Simulation summary

[PET-OMat-S (machine-learned potential)] Zr₄RhPdP₂ [Pm] (remark: without LO-TO splitting): highest zone-center phonon = 316 cm⁻¹
[PBEsol] CaSbAsO6 [P312] (remark: without LO-TO splitting): highest zone-center phonon = 686 cm⁻¹
[LDA] Si-III (remark: without LO-TO splitting): highest zone-center phonon = 466 cm⁻¹; vs experiment: Si (diamond, Fd-3m): highest zone-centre phonon = 519.5 cm⁻¹ (Raman)
[PET-OMat-S (machine-learned potential)] Fe₄ZnGa₃ [R3̄m] (remark: without LO-TO splitting): highest zone-center phonon = 268 cm⁻¹
[HSE06] Ir5Sn2 [P4/mmm] (remark: without LO-TO splitting): highest zone-center phonon = 223 cm⁻¹
[MACE-MPA-0 (machine-learned potential)] LaMn₂Sn₂ [I4/mmm] (remark: not the ground state; without LO-TO splitting): highest zone-center phonon = 184 cm⁻¹
[PET-OMAD-S (machine-learned potential)] Sc₄Sb₃Se [Cmmm] (remark: without LO-TO splitting): highest zone-center phonon = 257 cm⁻¹
[MACE-MPA-0 (machine-learned potential)] Ta₆FeBi₂ [P6̄2m] (remark: without LO-TO splitting): highest zone-center phonon = 172 cm⁻¹
[optPBE-vdW] NaAlTe2 [I-42d] (remark: without LO-TO splitting): highest zone-center phonon = 316 cm⁻¹
[PBEsol] Ta4Hf5 [P-3m1] (remark: without LO-TO splitting): highest zone-center phonon = 159 cm⁻¹
[LDA] ordered MnGe₀.₅Sn₀.₅ [P4/mmm] (remark: not the ground state; doubtful: it relaxed to a cell whose proportions differ from the given one's by over 8%; without LO-TO splitting): highest zone-center phonon = 236 cm⁻¹
[LDA] TiPdPb [F4̄3m] (remark: without LO-TO splitting): highest zone-center phonon = 212 cm⁻¹
[r²SCAN] ThFe₂Si₂ [I4/mmm], uniaxial strain ∥ [100]: -3.6%, transverse dimensions constant (remark: without LO-TO splitting): highest zone-center phonon = 453 cm⁻¹
[PBEsol] ScSbSe₃, ultrathin sheet, under an in-plane biaxial strain of +1.6% (remark: without LO-TO splitting): highest zone-center phonon = 265 cm⁻¹
[PET-MAD-S 1.6 (machine-learned potential)] MoRh4 [I4/mmm] (remark: without LO-TO splitting): highest zone-center phonon = 228 cm⁻¹
[PET-MAD-S 1.6 (machine-learned potential)] ZnPtAg₃ [Cm] (remark: without LO-TO splitting): highest zone-center phonon = 178 cm⁻¹
[MACE-MPA-0 (machine-learned potential)] TaV3O8 [R-3] (remark: doubtful: it relaxed to a cell whose proportions differ from the given one's by over 8%; without LO-TO splitting): highest zone-center phonon = 638 cm⁻¹
[PET-OMAD-S (machine-learned potential)] LaSH [P6̄m2] (remark: without LO-TO splitting): highest zone-center phonon = 940 cm⁻¹
[PET-MAD-S 1.6 (machine-learned potential)] Cs₂PbF₂Br₄ [I4/mmm] (remark: without LO-TO splitting): highest zone-center phonon = 433 cm⁻¹
[r²SCAN] C₄H₁₂I₄N₂ [P1̄] (remark: without LO-TO splitting): highest zone-center phonon = 3237 cm⁻¹
[LDA] C15 ZrCo2 [Fd-3m], +1.5% biaxial strain in the (001) plane (remark: without LO-TO splitting): highest zone-center phonon = 315 cm⁻¹
[PET-OMat-S (machine-learned potential)] PbMgSeTe [P2/m] (remark: without LO-TO splitting): highest zone-center phonon = 236 cm⁻¹
[PET-MAD-S 1.6 (machine-learned potential)] Ir₄CuZnGa₂ [P4/mmm] (remark: without LO-TO splitting): highest zone-center phonon = 245 cm⁻¹
[PBEsol] Zn3SnPb2As3Sb3 [Cm] (remark: without LO-TO splitting): highest zone-center phonon = 217 cm⁻¹
[MACE-MPA-0 (machine-learned potential)] NaHgN₃O₆ [R3] (remark: without LO-TO splitting): highest zone-center phonon = 1408 cm⁻¹
[SevenNet-l3i5 (machine-learned potential)] Y₅P [R3̄m] (remark: without LO-TO splitting): highest zone-center phonon = 303 cm⁻¹
[PBEsol0] AgIn4I5 [R-3m] (remark: without LO-TO splitting): highest zone-center phonon = 110 cm⁻¹
[r²SCAN+D3(BJ)] C₅H₄Br₂OS₂ [C2/c], 1 GPa (remark: without LO-TO splitting): highest zone-center phonon = 3206 cm⁻¹
[HISS] K2Li2HfSe4 [C2/m] (remark: without LO-TO splitting): highest zone-center phonon = 434 cm⁻¹
[rVV10] C₆H₁₂N₂S₄ [P1̄], 4 GPa (remark: without LO-TO splitting): highest zone-center phonon = 3140 cm⁻¹
[MACE-MPA-0 (machine-learned potential)] Mn₄PdPt [Amm2] (remark: without LO-TO splitting): highest zone-center phonon = 210 cm⁻¹
[HSE06] CaIn2Bi2 [P63/mmc] (remark: without LO-TO splitting): highest zone-center phonon = 183 cm⁻¹